Calculated properties

| crystal | space group | case | theory | remark | result |
|---|---|---|---|---|---|
| CuPt-ordered In0.5Ga0.5Sb | R3m | (0001) in-plane biaxial strain of -1.5% | GGA-PBEsol | - | lowest optical phonon at the zone centre (negative if imaginary) 33.48 cm⁻¹ |
| Pb4GeSe3Te2 | Cm | - | HSE | - | calculated band gap 0.8 eV |
| aluminium phosphate | P3121 | in the unit cell of FePO4 | GGA-PBE | - | mean electron mass 0.53 m_e |
| Be2MgZn2O5 | Cm | (001) in-plane biaxial strain of -1.5% | CHGNet 0.3.0 (machine-learned potential) | - | volume 10 Å³/atom |
| WAl | Cmmm | in the unit cell of NbAl | GGA-PBEsol | - | density of states within about 0.2 eV of the Fermi level 0.705 states/eV per atom; mean Fermi velocity 6.064 10⁵ m/s |
| CoNiAl2 | P2/m | (010) in-plane biaxial strain of -1.5% | WC | - | density of states within about 0.2 eV of the Fermi level 0.708 states/eV per atom; mean Fermi velocity 3.466 10⁵ m/s; spin polarisation near the Fermi level -23.76 %; largest spin moment on one atom 0.487 μB |
| CoCu3 | Pmmm | - | GGA-PBEsol | - | lattice constant a 2.454 Å; lattice constant b 3.599 Å; lattice constant c 5.032 Å; density 9.324 g/cm³; mean distance to the nearest neighbour 2.454 Å |
| SrSc2NbO6 | R32 | at 3 GPa | r²SCAN+SOC | - | volume 12 Å³/atom |
| In2AlSb3 | I-4m2 | - | MACE-MPA-0 (machine-learned potential) | - | shear modulus (Hill average) 19.16 GPa; Young's modulus (Hill average) 50.14 GPa; elastic constant C11 75.67 GPa; elastic constant C12 19.12 GPa; elastic constant C13 36.01 GPa; elastic constant C33 58.64 GPa |
| BaSrZr2O6 | Fm-3m | - | MACE-MPA-0 (machine-learned potential) | without LO-TO splitting | top optical phonon 780 cm-1 |
| Al3P2As | P3m1 | -0.75% axial strain in the [1-100] direction | PET-OMAD-S (machine-learned potential) | - | volume 21 Å³/atom |
| LuScAl2O6 | P4/mmm | - | GGA-PBEsol | - | mean electron mass 0.68 m_e |
| SrTiI2 | P-3m1 | - | GGA-PBEsol | - | density 5.870 g/cm³; mean distance to the nearest neighbour 2.975 Å; lattice constant a 3.812 Å; lattice constant c 8.750 Å; mean distance from the Ti site to its 6 nearest neighbours 2.834 Å |
| KLaZr2O6 | Pmma | (001) in-plane biaxial strain of -1.5% | GGA-PBE | - | lattice constant a 5.752 Å; lattice constant b 8.212 Å; lattice constant c 5.900 Å; density 5.440 g/cm³; mean distance to the nearest neighbour 2.177 Å; shortest distance from O to its first shell of neighbours 2.045 Å |
| baddeleyite-type NbNO | P21/c | -1.5% biaxial strain in the (001) plane | GGA-PBEsol | doubtful | hole mass (harmonic mean over directions) 1.371 m_e |
| zinc hexafluorostannate | Pm | - | r²SCAN+D3(BJ)-ATM | - | calculated smallest direct gap 2.575 eV |